Formula  Symmetry  Functional  Remark  Result
CaMoF6  No. 148  r2SCAN+U  -  bandgap pressure coefficient α_P 61.0 meV/GPa; calculated dE_g/d ln V -0.22 eV; calculated volume deformation potential of the minimum direct band gap -0.19 eV; normalized volume derivative of the magnetic moment, (V/M)(dM/dV) -0.01; bulk modulus (K) 3.6 GPa
Ti4CoBi2  I4/mcm  r²SCAN  -  modulus of rigidity (G) 55.1 GPa; elastic modulus 136 GPa; lateral contraction ratio ν 0.24; mass per unit volume 8.18 g/cm³; bulk modulus (K) 85.9 GPa; universal anisotropy index A^U 0.09
Cs6K7  P63/mmc  r²SCAN  -  calculated energy band gap 0.00 eV
MgGa2Te4  No. 121  r2SCAN+rVV10  -  ab-plane effective electron mass 0.17 mₑ; m_e*[001] 0.21 mₑ
Hf2Ru6C  No. 225  r²SCAN  metallic, and in good metals electrons carry most of the heat  electronic thermal conductivity from the Wiedemann–Franz law at 300 K 38 W/mK; B/G 2.17; longitudinal acoustic velocity 5.82 km/s; transverse sound velocity 3.11 km/s; average speed of sound 3.48 km/s; T_Debye 429 K; amorphous limit of the lattice thermal conductivity 1.2 W/mK
Ba3CoC4  No. 12  r²SCAN  -  average Ba Bader charge 1.27 e; average Co Bader charge -0.17 e; average C Bader charge -0.91 e
Y3Mg2Ag  No. 123  r²SCAN  -  reflectance at a wavelength of 450 nm 47 %; reflectance at a wavelength of 550 nm 52 %; reflectance at a wavelength of 633 nm 53 %; reflectance at a wavelength of 650 nm 53 %
LiSH·H2O  No. 12  HSE06  -  calculated smallest direct gap 5.52 eV; calculated SOC-corrected band gap 5.50 eV